Within r²SCAN on r²SCAN+rVV10 geometries, a surface Rh atom (bonded to 9 Rh, and to O of the adsorbate; 0.1 Å above the adsorbate-free surface's top heavy atom) beside reacted AlMe2(OiPr) (split into C4H10AlO (on Rh) and CH3 (on Rh)) on bare Rh(111) (coverage 1.01 per nm²) (remark: other products may be lower) is found to have a ground-state Bader charge of Rh of 0.12 e and a Bader charge of Rh with the core hole (hole charge included) of -0.01 e.